Computed values

| Crystal | Symmetry | Case | Method | Remark | Result |
|---|---|---|---|---|---|
| Ni2PtCo | Pmmm | - | revPBE | - | density of states within about 0.2 eV of the Fermi level 1.172 states/eV per atom; mean Fermi velocity 2.680 10⁵ m/s; spin polarisation near the Fermi level -68.39 %; largest spin moment on one atom 1.894 μB |
| IrLi | P-6m2 | +2.25% shear strain between [0001] and [11-20] | PBE | - | density of states within about 0.2 eV of the Fermi level 0.667 states/eV per atom; energy relative to the unstrained cell 0.550 meV/atom; shear stress 0.576 GPa |
| Ni3Pd3GeSi2 | P-6 | - | PBE | - | density of states within about 0.2 eV of the Fermi level 0.246 states/eV per atom |
| BaFe2PbO6 | P4/mmm | - | r2SCAN | doubtful | density of states within about 0.2 eV of the Fermi level 0.174 states/eV per atom; spin polarisation near the Fermi level 26.52 % |
| Sn2CGe | P-4m2 | - | PBE | - | density of states within about 0.2 eV of the Fermi level 0.170 states/eV per atom; mean Fermi velocity 3.718 10⁵ m/s |
| Al3Ag2Co | P3m1 | -2% uniaxial strain along [1-100] | PBE | - | density of states within about 0.2 eV of the Fermi level 0.516 states/eV per atom; spin polarisation near the Fermi level -17.83 %; largest spin moment on one atom 0.536 μB; energy relative to the unstrained cell 1.428 meV/atom; uniaxial stress, positive in tension -1.591 GPa |
| W2VNb | P2/m | - | r2SCAN | - | density of states within about 0.2 eV of the Fermi level 0.778 states/eV per atom |
| SnGeSe4 | - | ultrathin sheet, on the lattice of SnGeS4 | PBE | - | density of states within about 0.2 eV of the Fermi level 0.225 states/eV per atom |
| HfTe2 | P-3m1 | - | PBE+D3(BJ) | - | density of states within about 0.2 eV of the Fermi level 0.297 states/eV per atom; mean Fermi velocity 5.126 10⁵ m/s |
| CuInAg | Imm2 | - | PBEsol | - | density of states within about 0.2 eV of the Fermi level 0.245 states/eV per atom; mean Fermi velocity 11.96 10⁵ m/s; Drude plasma energy (mean over directions) 8.038 eV; resistivity times mean free path, ρλ (mean over directions) 9.983 10⁻¹⁶ Ω m² |
| Zn2Ag3 | R-3m | - | PBE | doubtful | density of states within about 0.2 eV of the Fermi level 0.259 states/eV per atom |
| Bi4Mn2CaBa | P4mm | -2% biaxial strain in the (100) plane | PBEsol | not the ground state; doubtful | density of states within about 0.2 eV of the Fermi level 0.648 states/eV per atom |
| Ge2SiC | Pmm2 | at 12 GPa | rSCAN | - | density of states within about 0.2 eV of the Fermi level 0.120 states/eV per atom |
| PbZnBiCl | P-6m2 | - | LDA | - | density of states within about 0.2 eV of the Fermi level 0.272 states/eV per atom |
| δ-MoC | - | - | LDA | - | density of states within about 0.2 eV of the Fermi level 0.617 states/eV per atom; mean Fermi velocity 6.042 10⁵ m/s |
| SiC | Pmma | - | PBE | - | density of states within about 0.2 eV of the Fermi level 0.239 states/eV per atom; mean Fermi velocity 7.551 10⁵ m/s |
| PtHf3 | P6_3/mmc | at 2.5 GPa | PBE | - | density of states within about 0.2 eV of the Fermi level 0.991 states/eV per atom |
| AlGaFePd | P4mm | - | LAK | doubtful | density of states within about 0.2 eV of the Fermi level 0.229 states/eV per atom |
| OsCaO3 | I4/mcm | - | LDA | - | density of states within about 0.2 eV of the Fermi level 0.561 states/eV per atom |
| Hf3Se2Te4 | P3m1 | - | PBE | - | density of states within about 0.2 eV of the Fermi level 0.244 states/eV per atom |
| β-LiAl | Fd-3m | -0.75% biaxial strain in the (001) plane | revPBE | - | density of states within about 0.2 eV of the Fermi level 0.182 states/eV per atom; mean Fermi velocity 5.531 10⁵ m/s; energy relative to the unstrained cell 0.369 meV/atom; mean in-plane stress, positive in tension -0.547 GPa |
| CrWCN | I-4m2 | at 6 GPa | LDA | - | density of states within about 0.2 eV of the Fermi level 0.666 states/eV per atom; spin polarisation near the Fermi level 12.32 %; largest spin moment on one atom 1.575 μB |
| rhombohedral Cr2Se3 | R-3 | -1.2% biaxial strain in the (0001) plane | WC | doubtful | density of states within about 0.2 eV of the Fermi level 0.192 states/eV per atom; spin polarisation near the Fermi level 99.05 % |
| β′-AgMg | - | - | rVV10 | - | density of states within about 0.2 eV of the Fermi level 0.289 states/eV per atom; Drude plasma energy (mean over directions) 8.428 eV; resistivity times mean free path, ρλ (mean over directions) 9.289 10⁻¹⁶ Ω m² |